2H-MoTe2, Sr substituting for Mo | DD-RSH-CAM (remark: this charge state isn't settled) | nearest-neighbour Sr–Te distance, charge state -2: 3.00 Å | displacement of Sr from the lattice site in charge state -2: 0.05 Å | nearest-neighbour Sr–Te distance, charge state -3: 2.99 Å | displacement of Sr from the lattice site in charge state -3: 0.01 Å